Task: estimate the r²SCAN result for Ta2Co3Ge (P63/mmc).
Answer: unsigned quadrupole coupling constant (QCC) of Co 13.9 MHz, highest pure quadrupole resonance frequency of cobalt 2.87 MHz, principal EFG component Vzz at the Ge site -4.65 ×10²¹ V/m², quadrupole asymmetry parameter for germanium 0.00, unsigned quadrupole coupling constant (QCC) of Ge 22.0 MHz and highest pure quadrupole resonance frequency of germanium 3.67 MHz

Task: estimate the r²SCAN shifted to the HSE06 gap result for monoclinic Sr2CdO2Br2 (C2/m).
Answer: zero-frequency electronic refractive index 1.87, ε∞ 3.51, RI at 589 nm 1.91, birefringence Δn at long wavelengths 0.030, birefringence at a wavelength of 589 nm 0.034 and Abbe number Vd 32

Q: What does r²SCAN+rVV10 shifted to the HSE06 gap give for triclinic C13H10BrClN2PdS (P-1)?
A: The zero-frequency electronic refractive index is 2.11, the ε∞ is 4.47, the RI at 589 nm is 2.43, the birefringence Δn at long wavelengths is 0.818, the birefringence at a wavelength of 589 nm is 1.342 and the direct absorption onset at α = 1 μm⁻¹ is 2.33 eV.

Q: What does r²SCAN give for tetragonal LaScZrIr2 (I-4m2)?
A: The cell volume per atom is 22.4 Å^3/atom.